Calculated properties

amorphous SiO$_{2}$ with a surface F density of 4.1 nm⁻², reaction F* + MoCl5 → Cl* + MoFCl4, A = 1.45 nm² per cell; HSE06-D3(BJ)//r2SCAN+rVV10 (remark: not checked against measurements; one patch of a glass that a learned potential made; the slab has a lower form); reaction energy (from the separated reactants to the adsorbed products) 0.06 eV; reaction energy (from the separated reactants to the separated products) 0.43 eV; desorption energy of the gaseous product 0.37 eV
O_i in amorphous InGaZnO$_{4}$, at a site where it rests at charge 0 as a peroxide ion, with O bonded to In at 2.22 Å, and O bonded to Ga at 1.92 Å, Ga at 2.08 Å, In at 2.39 Å; DFT (r2SCAN) (remark: a learned potential made the glass; not checked against measurements, and a related check on crystals missed; the RPA puts such levels lower in energy; one site in one model; includes a lasting rearrangement of the glass); transition level below conduction band (0/-2) 1.06 eV